DFT results

AlH(CH3)2 adsorbate on γ-phase TiAl(110) with Al termination / optB88-vdW//rev-vdW-DF2 (remark: the same calculation in rev-vdW-DF2 missed its lab check) / adsorption energy (negative values indicate binding) -1.50 eV / formation energy relative to Al(s), CH4(g) and H2(g) 0.11 eV
SiClN(CH3)2 on Si-terminated MnP-type RhSi(011), axes b < a < c / rev-vdW-DF2 (remark: this method missed its lab check) / formation energy relative to CH4(g), NH3(g), SiH4(g), HCl(g) and H2(g) -1.41 eV
MoO2Cl2 adsorbed on a free monolayer of WSe2, coverage 0.66 per nm², intact / HSE06-D3//r2SCAN+rVV10 (remark: not checked against measurements) / E_ads (negative for stable adsorption) -0.78 eV
Al-doped monoclinic Hf0.5Zr0.5O2 (P21/c) with Al on 12.5% of cation sites and charge-compensating vacancies on 3.12% of O sites, no applied stress, one SQS realization with cell contents Hf14Zr14Al4O62 / PBEsol (remark: not checked against measurements; the polar phase is strongly distorted; a more distorted form of the stress-free polar phase is lower) / energy referenced to the polar Pca21 structure -63.6 meV per formula unit
hydroxylated monoclinic HfO2(-111) with terminal and bridging OH densities of 2.3 and 2.3 nm⁻² respectively, band of the Hf-Cl stretch of Cl bonded to Hf (mixed with the skeletal bend at Hf bonded to three Cl and three O; skeletal bend at Hf bonded to Cl and six O; one mode per cell) at the reacting site before the step O-HfCl3* + H2O → O-HfCl2(OH)* + HCl (earlier: HfCl4 binds at O-H and loses Cl as HCl), cell area 1.3 nm² / r2SCAN+rVV10 (remark: not checked against measurements; less sure, as it couples to atoms that were held) / IR band intensity per simulation cell (electric field along the surface normal) 19 km/mol
conversion of surface-bound SiHOC(CH3)(CHC(CH3)(O)) to surface-bound SiOC(CH3)(CHC(CH3)(O)) plus one H adatom on the silicon-terminated (011) face of IrSi (b the shortest axis, c the longest) / rev-vdW-DF2 / TS Si···H distance (bond cleavage) 2.05 angstrom / rigid-slab imaginary frequency at the first-order saddle point, given as a positive number 271 1/cm / net atomic Bader charges summed over the adsorbate in the transition state -0.56 e / ZPE correction to Ea,fwd -0.08 eV
OH⁻-induced splitting of Si(CH3)3-NHSiH3 (SiCN model cluster) at its Si–N bond under aqueous conditions, 3 added explicit waters, c(etchant) = 1 mol/L, along the associative path / r2SCAN-D4/SMD//B3LYP-D4 (remark: this method missed its lab check) / reactant-complex free energy at 25 °C, referenced to the free reactants 23.5 kJ mol⁻¹ / free energy of the Si–O bond-forming transition state TS1 relative to the isolated reactants at 25 °C 82.5 kJ mol⁻¹ / ΔGIM relative to the sum of the isolated reactants (adduct intermediate, T = 25 °C) 78.2 kJ mol⁻¹ / ΔG‡ of the second TS (Si–N scission with H transfer, 25 °C) measured from the separated reactants 86.1 kJ mol⁻¹ / ΔG(separated reactants → product complex) at 25 °C -17.8 kJ mol⁻¹
InGaZnO4 (amorphous, quench rate = 3 K/ps), O atom (bonded to 1 Ga and 3 Zn; 3.05 Å from the defect) at an O vacancy holding two H (charge 0; as two H on metals; the missing O was bonded to 2 In, 1 Ga and 1 Zn; nearest metals Ga at 1.7 Å, Zn at 2.0 Å, In at 2.2 Å, In at 2.6 Å and Zn at 3.3 Å) / r²SCAN (remark: not checked against measurements; a learned potential made the glass; with the core hole its sign may differ) / O 1s XPS binding energy shift (initial-state approximation) referenced to the mean of all O sites in the defect-free film 0.29 eV / initial-state ΔBE(O 1s) vs. the same atom without the defect 0.11 eV